First-principles data

compound & system & method & remark & result \\
\hline
Sr + Sr system (two neutral atoms in free space) & lowest electronic state found, relative to the separated-atom limit & scalar-relativistic CCSD(T) & not checked against measurements & interaction energy (0.3 Å apart) 9135.3 eV; interaction energy (0.5 Å apart) 2271.9 eV; interaction energy (0.6 Å apart) 1226.0 eV; interaction energy (0.7 Å apart) 727.1 eV; interaction energy (0.8 Å apart) 464.6 eV; interaction energy (0.9 Å apart) 309.6 eV \\
Cr–Xe pair (neutral atoms, isolated) & lowest electronic state found, relative to the separated-atom limit & scalar-relativistic CCSD(T) & not checked against measurements & interaction energy (2 Å apart) 4.200 eV; interaction energy (2.2 Å apart) 1.939 eV; interaction energy (2.4 Å apart) 0.891 eV; interaction energy (2.6 Å apart) 0.418 eV; interaction energy (2.8 Å apart) 0.202 eV; interaction energy (3 Å apart) 0.097 eV \\
Ga–Pt pair (neutral atoms, isolated) & lowest electronic state found, relative to the separated-atom limit & scalar-relativistic Hartree-Fock & not checked against measurements & interaction energy (0.35 Å apart) 8368.6 eV; interaction energy (0.4 Å apart) 5709.3 eV; interaction energy (0.45 Å apart) 4027.1 eV; interaction energy (0.5 Å apart) 2893.8 eV; interaction energy (0.6 Å apart) 1514.5 eV; interaction energy (0.7 Å apart) 834.5 eV \\
B–Os pair (neutral atoms, isolated) & lowest electronic state found, relative to the separated-atom limit & scalar-relativistic Hartree-Fock & not checked against measurements & interaction energy (0.5 Å apart) 592.2 eV; interaction energy (0.6 Å apart) 331.7 eV \\
Sr–Tc pair (neutral atoms, isolated) & lowest electronic state found, relative to the separated-atom limit & scalar-relativistic r2SCAN & not checked against measurements; r2SCAN's free Tc atom has a configuration that isn't the lowest in CCSD(T) & interaction energy (1.6 Å apart) 10.75 eV; interaction energy (1.8 Å apart) 3.372 eV; interaction energy (2 Å apart) 0.602 eV; interaction energy (2.2 Å apart) -0.543 eV; interaction energy (2.4 Å apart) -1.021 eV \\
Si–Cs pair (neutral atoms, isolated) & lowest electronic state found, relative to the separated-atom limit & scalar-relativistic LDA & not checked against measurements & interaction energy (2 Å apart) 2.604 eV; interaction energy (2.2 Å apart) 0.564 eV; interaction energy (2.4 Å apart) -0.388 eV; interaction energy (2.6 Å apart) -1.200 eV; interaction energy (2.8 Å apart) -1.694 eV \\
Al–Ge pair (neutral atoms, isolated) & lowest electronic state found, relative to the separated-atom limit & scalar-relativistic r2SCAN & not checked against measurements & interaction energy (1.8 Å apart) 0.745 eV; interaction energy (2 Å apart) -1.319 eV; interaction energy (2.2 Å apart) -2.343 eV \\
H–In pair (neutral atoms, isolated) & lowest electronic state found, relative to the separated-atom limit & scalar-relativistic ωB97M-V & not checked against measurements & interaction energy (0.25 Å apart) 647.3 eV; interaction energy (0.3 Å apart) 440.1 eV; interaction energy (0.35 Å apart) 305.5 eV; interaction energy (0.4 Å apart) 215.7 eV; interaction energy (0.45 Å apart) 155.1 eV; interaction energy (0.5 Å apart) 113.7 eV \\
an isolated pair of neutral Zn and Pd atoms & lowest electronic state found, relative to the separate atoms & scalar-relativistic LDA & not checked against measurements & interaction energy (0.3 Å apart) 8644.0 eV; interaction energy (0.35 Å apart) 5794.6 eV; interaction energy (0.4 Å apart) 4020.0 eV; interaction energy (0.45 Å apart) 2895.7 eV; interaction energy (0.5 Å apart) 2094.6 eV; interaction energy (0.6 Å apart) 1091.4 eV \\
H–Zr pair (neutral atoms, isolated) & lowest electronic state found, relative to the separated-atom limit & scalar-relativistic LDA & not checked against measurements & interaction energy (1.2 Å apart) 1.222 eV; interaction energy (1.3 Å apart) -0.500 eV; interaction energy (1.4 Å apart) -1.637 eV; interaction energy (1.5 Å apart) -2.359 eV \\
an isolated pair of neutral Be and Ir atoms & lowest electronic state found, relative to the separate atoms & scalar-relativistic ωB97M-V & not checked against measurements; lacks spin-orbit coupling, which matters here & interaction energy (0.7 Å apart) 160.0 eV; interaction energy (0.8 Å apart) 94.89 eV; interaction energy (0.9 Å apart) 56.82 eV; interaction energy (1 Å apart) 34.27 eV; interaction energy (1.1 Å apart) 20.76 eV; interaction energy (1.2 Å apart) 12.44 eV \\
Ag–Hg pair (neutral atoms, isolated) & lowest electronic state found, relative to the separated-atom limit & scalar-relativistic PBE0 & not checked against measurements & interaction energy (2.6 Å apart) -0.191 eV \\
an isolated pair of neutral Be and Ta atoms & lowest electronic state found, relative to the separate atoms & scalar-relativistic MP2 & not checked against measurements & interaction energy (0.45 Å apart) 638.3 eV; interaction energy (0.5 Å apart) 464.8 eV; interaction energy (0.6 Å apart) 261.8 eV \\
B–Mo pair (neutral atoms, isolated) & lowest electronic state found, relative to the separated-atom limit & scalar-relativistic r2SCAN & not checked against measurements & interaction energy (1.5 Å apart) -0.130 eV; interaction energy (1.6 Å apart) -1.287 eV \\
Cd–Re pair (neutral atoms, isolated) & lowest electronic state found, relative to the separated-atom limit & scalar-relativistic PBE0 & not checked against measurements; lacks spin-orbit coupling, which matters here & interaction energy (1.1 Å apart) 170.9 eV; interaction energy (1.2 Å apart) 111.5 eV; interaction energy (1.3 Å apart) 74.05 eV; interaction energy (1.4 Å apart) 50.00 eV; interaction energy (1.5 Å apart) 34.17 eV; interaction energy (1.6 Å apart) 23.28 eV \\
He + He system (two neutral atoms in free space) & lowest electronic state found, relative to the separated-atom limit & scalar-relativistic r2SCAN & this method missed its lab check on noble gases' repulsion below 80 eV & interaction energy (2 Å apart) 0.074 eV; interaction energy (2.2 Å apart) 0.036 eV \\
an isolated pair of neutral H and Ni atoms & lowest electronic state found, relative to the separate atoms & scalar-relativistic LDA & not checked against measurements & interaction energy (0.6 Å apart) 29.61 eV; interaction energy (0.7 Å apart) 15.41 eV; interaction energy (0.8 Å apart) 7.382 eV; interaction energy (0.9 Å apart) 2.624 eV; interaction energy (1 Å apart) -0.229 eV; interaction energy (1.1 Å apart) -1.911 eV \\
Na–Re pair (neutral atoms, isolated) & lowest electronic state found, relative to the separated-atom limit & scalar-relativistic LDA & not checked against measurements; lacks spin-orbit coupling, which matters here & interaction energy (0.9 Å apart) 145.1 eV; interaction energy (1 Å apart) 93.53 eV; interaction energy (1.1 Å apart) 60.53 eV; interaction energy (1.2 Å apart) 39.60 eV; interaction energy (1.3 Å apart) 26.21 eV; interaction energy (1.4 Å apart) 17.09 eV \\
B–Tl pair (neutral atoms, isolated) & lowest electronic state found, relative to the separated-atom limit & scalar-relativistic Hartree-Fock & not checked against measurements; lacks spin-orbit coupling, which matters here & interaction energy (0.8 Å apart) 139.1 eV; interaction energy (0.9 Å apart) 86.60 eV; interaction energy (1 Å apart) 55.56 eV; interaction energy (1.1 Å apart) 36.45 eV; interaction energy (1.2 Å apart) 24.22 eV; interaction energy (1.3 Å apart) 16.13 eV \\
Mg–Au pair (neutral atoms, isolated) & lowest electronic state found, relative to the separated-atom limit & scalar-relativistic ωB97M-V & not checked against measurements & interaction energy (0.6 Å apart) 782.4 eV; interaction energy (0.7 Å apart) 462.6 eV; interaction energy (0.8 Å apart) 286.1 eV; interaction energy (0.9 Å apart) 181.9 eV; interaction energy (1 Å apart) 117.8 eV; interaction energy (1.1 Å apart) 76.18 eV \\
Kr–Bi pair (neutral atoms, isolated) & lowest electronic state found, relative to the separated-atom limit & scalar-relativistic LDA & not checked against measurements; lacks spin-orbit coupling, which matters here & interaction energy (3 Å apart) 0.263 eV; interaction energy (3.25 Å apart) 0.055 eV; interaction energy (3.5 Å apart) -0.027 eV; interaction energy (3.75 Å apart) -0.051 eV \\
P–Zr pair (neutral atoms, isolated) & lowest electronic state found, relative to the separated-atom limit & scalar-relativistic r2SCAN & not checked against measurements & interaction energy (0.5 Å apart) 1164.0 eV; interaction energy (0.6 Å apart) 658.2 eV; interaction energy (0.7 Å apart) 406.6 eV; interaction energy (0.8 Å apart) 265.5 eV \\
Cu–Mo pair (neutral atoms, isolated) & lowest electronic state found, relative to the separated-atom limit & scalar-relativistic LDA & not checked against measurements & interaction energy (2.2 Å apart) -2.317 eV \\
P–Ir pair (neutral atoms, isolated) & lowest electronic state found, relative to the separated-atom limit & scalar-relativistic MP2 & not checked against measurements & interaction energy (0.5 Å apart) 1623.6 eV; interaction energy (0.6 Å apart) 896.6 eV; interaction energy (0.7 Å apart) 529.9 eV; interaction energy (0.8 Å apart) 323.5 eV \\
Ag–Ba pair (neutral atoms, isolated) & lowest electronic state found, relative to the separated-atom limit & scalar-relativistic LDA & not checked against measurements & interaction energy (0.35 Å apart) 9462.8 eV; interaction energy (0.4 Å apart) 6593.0 eV; interaction energy (0.45 Å apart) 4757.9 eV; interaction energy (0.5 Å apart) 3508.5 eV; interaction energy (0.6 Å apart) 1961.2 eV; interaction energy (0.7 Å apart) 1141.3 eV \\
N–Cl pair (neutral atoms, isolated) & lowest electronic state found, relative to the separated-atom limit & scalar-relativistic CCSD(T) & not checked against measurements & interaction energy (0.8 Å apart) 68.82 eV; interaction energy (0.9 Å apart) 36.99 eV; interaction energy (1 Å apart) 18.76 eV; interaction energy (1.1 Å apart) 8.487 eV; interaction energy (1.2 Å apart) 2.816 eV; interaction energy (1.3 Å apart) -0.223 eV \\
Ca–W pair (neutral atoms, isolated) & lowest electronic state found, relative to the separated-atom limit & scalar-relativistic PBE0 & not checked against measurements; lacks spin-orbit coupling, which matters here & interaction energy (1 Å apart) 140.6 eV; interaction energy (1.1 Å apart) 89.80 eV; interaction energy (1.2 Å apart) 58.47 eV; interaction energy (1.3 Å apart) 38.00 eV; interaction energy (1.4 Å apart) 24.21 eV; interaction energy (1.5 Å apart) 15.26 eV \\
Be–Pd pair (neutral atoms, isolated) & lowest electronic state found, relative to the separated-atom limit & scalar-relativistic r2SCAN & not checked against measurements & interaction energy (0.125 Å apart) 8472.5 eV; interaction energy (0.15 Å apart) 6139.2 eV; interaction energy (0.2 Å apart) 3622.0 eV; interaction energy (0.25 Å apart) 2336.7 eV; interaction energy (0.3 Å apart) 1553.6 eV; interaction energy (0.35 Å apart) 1058.3 eV \\
Zn–Au pair (neutral atoms, isolated) & lowest electronic state found, relative to the separated-atom limit & scalar-relativistic Hartree-Fock & not checked against measurements & interaction energy (1.4 Å apart) 32.17 eV; interaction energy (1.5 Å apart) 20.43 eV; interaction energy (1.6 Å apart) 12.85 eV; interaction energy (1.8 Å apart) 4.754 eV; interaction energy (2 Å apart) 1.405 eV; interaction energy (2.2 Å apart) 0.103 eV \\
Ne–Sb pair (neutral atoms, isolated) & lowest electronic state found, relative to the separated-atom limit & scalar-relativistic ωB97M-V & not checked against measurements & interaction energy (3 Å apart) 0.107 eV; interaction energy (3.25 Å apart) 0.042 eV \\
H–Ne pair (neutral atoms, isolated) & lowest electronic state found, relative to the separated-atom limit & scalar-relativistic MP2 & not checked against measurements & interaction energy (0.25 Å apart) 168.5 eV; interaction energy (0.3 Å apart) 109.6 eV; interaction energy (0.35 Å apart) 73.31 eV; interaction energy (0.4 Å apart) 50.20 eV; interaction energy (0.45 Å apart) 35.16 eV; interaction energy (0.5 Å apart) 25.22 eV \\
Mo–Sn pair (neutral atoms, isolated) & lowest electronic state found, relative to the separated-atom limit & scalar-relativistic Hartree-Fock & not checked against measurements & interaction energy (0.35 Å apart) 8327.8 eV; interaction energy (0.4 Å apart) 5711.0 eV; interaction energy (0.45 Å apart) 4088.0 eV; interaction energy (0.5 Å apart) 3031.8 eV; interaction energy (0.6 Å apart) 1749.8 eV; interaction energy (0.7 Å apart) 1021.6 eV \\